Compound, Case, Method, Remark, Result
splitting of surface-bound CH3CH(CH3)OH into surface-bound CH3C(CH3)OH and one hydrogen adatom on ruthenium (0001) precovered with methylcyclopentadienyl at an areal density of 1.9 nm⁻², 1.59 nm² cell, harmonic transition-state theory on rev-vdW-DF2, "this method missed its lab check on clean surfaces' barriers; may be too fast, as any rise to the separated fragments isn't counted", log10 of the forward rate coefficient in s⁻¹ at 200 °C 4.0; log10 of the forward rate coefficient in s⁻¹ at 300 °C 5.5; log10 of the forward rate coefficient in s⁻¹ at 400 °C 6.6
Si3H8* → SiH3SiH2SiH2* + H* on Ni/Si-terminated NiSi(111) with 1.3 iPr-amd per nm², "1.54 nm² cell, iPr-amd: N,N'-diisopropylacetamidinate", harmonic transition-state theory on RPBE//rev-vdW-DF2, "an adsorbed state may be short-lived; only a state on top of the layer, and a chemisorbed one may have been missed; it may split as it lands; getting through the layer probably has a higher barrier; the reactant is unbound in this method, so this means little", log10 of the forward rate coefficient in s⁻¹ at 200 °C 5.1; log10 of the forward rate coefficient in s⁻¹ at 300 °C 6.2; log10 of the forward rate coefficient in s⁻¹ at 400 °C 7.0
cyclo[CH(O)CHCHCH2CHCH]_ad + O_ad → cyclo[CH(O)CHCHCHCHCH]_ad + OH_ad on the (100) surface of Ir, -, harmonic transition-state theory on r2SCAN+rVV10//rev-vdW-DF2, the same calculation in rev-vdW-DF2 missed its lab check on barriers, "log10(k_f/s⁻¹) at 200 °C, per site at unit coverages 3.6; log10(k_f/s⁻¹) at 300 °C, per site at unit coverages 5.3; log10(k_f/s⁻¹) at 400 °C, per site at unit coverages 6.5; log10 k_b (s⁻¹ per site, unit coverages) at 300 °C 0.4"
the reaction CH2OH* → CHOH* + H* on Hf/N-terminated HfN(100), -, harmonic transition-state theory on optB88-vdW//rev-vdW-DF2, the same calculation in rev-vdW-DF2 missed its lab check on barriers, "log10 of the forward rate coefficient in s⁻¹ at 200 °C -2.3; log10 of the forward rate coefficient in s⁻¹ at 300 °C 0.4; log10 of the forward rate coefficient in s⁻¹ at 400 °C 2.2; log10 k_b (s⁻¹ per site, unit coverages) at 300 °C 7.5"
dissociation of adsorbed Rh(CH2CHCHCH2) into Rh* and CH2CHCHCH2* on Rh(100), -, harmonic transition-state theory on RPBE//rev-vdW-DF2, -, "log10 of the forward rate coefficient in s⁻¹ at 200 °C 7.7; log10 of the forward rate coefficient in s⁻¹ at 300 °C 8.6; log10 of the forward rate coefficient in s⁻¹ at 400 °C 9.2; log10 k_b (s⁻¹ per site, unit coverages) at 300 °C 8.3"
Al(CH3)3(a) + MoO2I2(a) → Al(CH3)3I(a) + MoO2I(a) on a Mo(111) surface, -, harmonic transition-state theory on rev-vdW-DF2, "this method missed its lab check on barriers; a bond is so stretched that an adsorbate may be little more than its pieces; the barrier may be far too high, as the path may not begin at the reactant's lowest pose; only an estimate, as no saddle converged; further bonds break past the saddle", "log10(k_f/s⁻¹) at 200 °C, per site at unit coverages -21.4; log10(k_f/s⁻¹) at 300 °C, per site at unit coverages -15.5; log10(k_f/s⁻¹) at 400 °C, per site at unit coverages -11.3"
reaction Si2Cl6* → 2 SiCl3* on Si/Ti-terminated C54-TiSi2(131) (axes a < b < c), -, harmonic transition-state theory on RPBE//rev-vdW-DF2, "the path may rise further; only an estimate, as no saddle converged; the reactant is unbound in this method, so this means little", log10 of the forward rate coefficient in s⁻¹ at 200 °C 4.7; log10 of the forward rate coefficient in s⁻¹ at 300 °C 6.1; log10 of the forward rate coefficient in s⁻¹ at 400 °C 7.1
"Si2Cl6* → SiCl2SiCl3* + Cl* on F-precovered, Si-terminated tetragonal MoSi2(112) (12.1 F/nm²)", 1.24 nm² cell, harmonic transition-state theory on r2SCAN+rVV10//rev-vdW-DF2, "the same calculation in rev-vdW-DF2 missed its lab check on clean surfaces' barriers; the surface itself rearranges; the layer rearranges into a higher form than its reference, and a lower one may exist; may include a further rebuilding of the surface; may be too fast, as any rise to the separated fragments isn't counted", "log10 of the forward rate coefficient in s⁻¹ at 200 °C -40.9; log10 of the forward rate coefficient in s⁻¹ at 300 °C -31.8; log10 of the forward rate coefficient in s⁻¹ at 400 °C -25.3; log10 of the reactive sticking probability at 300 °C, assuming no blocking by the layer -43.1"
reaction Ni(CH2CHCH2)(Cp)* → Ni(CH2CHCH)(Cp)* + H* on Si-terminated NiSi2(111) precovered with 5.2 CH2CHCH2 per nm², 1.15 nm² cell, harmonic transition-state theory on RPBE//rev-vdW-DF2, "the surface itself rearranges; the layer rearranges into a lower form than its reference; the layer has a lower arrangement that the search missed; counts from the reactant's rearranged layer; the top may be too high, as its layer is in a higher form than the reactant's; the search may have missed a lower arrangement of the layer; may be too fast, as any rise to the separated fragments isn't counted; the reactant is unbound in this method, so this means little", log10 of the forward rate coefficient in s⁻¹ at 200 °C -17.0; log10 of the forward rate coefficient in s⁻¹ at 300 °C -11.9; log10 of the forward rate coefficient in s⁻¹ at 400 °C -8.3
elementary step Mo(NH3)I2* → Mo(NH2)(HI)I* on β-Mo2N(001) with Mo/N termination, -, harmonic transition-state theory on RPBE//rev-vdW-DF2, "the barrier may be far too high, as the path may not begin at the reactant's lowest pose; only an estimate, as no saddle converged", "log10 of the forward rate coefficient in s⁻¹ at 200 °C -10.6; log10 of the forward rate coefficient in s⁻¹ at 300 °C -6.3; log10 of the forward rate coefficient in s⁻¹ at 400 °C -3.2; log10 k_b(300 °C) in s⁻¹, backward reaction 2.8"
the reaction Al(CH3)2Cl* → Al(CH3)Cl* + CH3* on Al/Ni-terminated NiAl(110) precovered with 1.2 iPr-amd per nm², "1.64 nm² cell, iPr-amd: N,N'-diisopropylacetamidinate", harmonic transition-state theory on optB88-vdW//rev-vdW-DF2, "the same calculation in rev-vdW-DF2 missed its lab check on clean surfaces' barriers; the barrier may be too high, as the path starts above the reactants' lowest state; the saddle has no imaginary mode on a rigid slab; may be too fast, as any rise to the separated fragments isn't counted", "log10 of the forward rate coefficient in s⁻¹ at 200 °C 7.2; log10 of the forward rate coefficient in s⁻¹ at 300 °C 8.1; log10 of the forward rate coefficient in s⁻¹ at 400 °C 8.8; log10 of the reactive sticking probability at 300 °C, assuming no blocking by the layer -2.0"
Cu(CF3C(O)CC(CF3)O)(ads) → Cu(ads) + CF3C(O)CC(CF3)O(ads) on θ-CuAl2(101) (Al/Cu-terminated), -, harmonic transition-state theory on optB88-vdW//rev-vdW-DF2, the same calculation in rev-vdW-DF2 missed its lab check on barriers; an earlier saddle may be higher, "log10 of the forward rate coefficient in s⁻¹ at 200 °C 9.2; log10 of the forward rate coefficient in s⁻¹ at 300 °C 9.8; log10 of the forward rate coefficient in s⁻¹ at 400 °C 10.2; log10 k_b (s⁻¹ per site, unit coverages) at 300 °C 7.2"
"elementary step Si2Cl6* → SiCl2SiCl3* + Cl* on the Si-precovered (7.6 per nm²) Si-terminated IrSi(011) surface, axes b < a < c", 1.57 nm² cell, harmonic transition-state theory on RPBE//rev-vdW-DF2, "may be too fast, as any rise to the separated fragments isn't counted; the reactant is unbound in this method, so this means little", log10 of the forward rate coefficient in s⁻¹ at 200 °C 5.6; log10 of the forward rate coefficient in s⁻¹ at 300 °C 6.8; log10 of the forward rate coefficient in s⁻¹ at 400 °C 7.6
SiIOCH3* → CH3O* + SiI* on the Si-terminated HfSi(210) surface (b < c < a), -, harmonic transition-state theory on optB88-vdW//rev-vdW-DF2, the same calculation in rev-vdW-DF2 missed its lab check on barriers, "log10 of the forward rate coefficient in s⁻¹ at 200 °C 7.8; log10 of the forward rate coefficient in s⁻¹ at 300 °C 8.8; log10 of the forward rate coefficient in s⁻¹ at 400 °C 9.5; log10 k_b (s⁻¹ per site, unit coverages) at 300 °C 8.2"
"loss of one H atom from adsorbed CH2CNHCH to the Ni(111) surface, leaving CH2CNHC* and H*", -, harmonic transition-state theory on RPBE//rev-vdW-DF2, -, "log10 of the forward rate coefficient in s⁻¹ at 200 °C 5.2; log10 of the forward rate coefficient in s⁻¹ at 300 °C 6.6; log10 of the forward rate coefficient in s⁻¹ at 400 °C 7.6; log10 k_b (s⁻¹ per site, unit coverages) at 300 °C 7.4"
surface reaction Co(CH2CCH2)(CO)2_ads → Co(CH2CCH2)(CO)_ads + CO_ads over Co(0001), -, harmonic transition-state theory on r2SCAN+rVV10//rev-vdW-DF2, the same calculation in rev-vdW-DF2 missed its lab check on barriers; its magnetic state may differ from rev-vdW-DF2's; the saddle has no imaginary mode on a rigid slab; an earlier saddle may be higher, log10 of the forward rate coefficient in s⁻¹ at 200 °C 12.4; log10 of the forward rate coefficient in s⁻¹ at 300 °C 12.5; log10 of the forward rate coefficient in s⁻¹ at 400 °C 12.6